Calculated properties

Crystal; Space group; Method; Energy relative to the P31c structure [meV/atom]
willemite-II Si3N4; I-43d, No. 220; PET-OMAD-S (machine-learned potential); 83.60